{"compound": "Li3BN2", "space_group": "C2/m", "method": "HSE06, on the structure from r2SCAN+rVV10", "ion-clamped dielectric constant from the HSE06 hybrid functional": 3.58}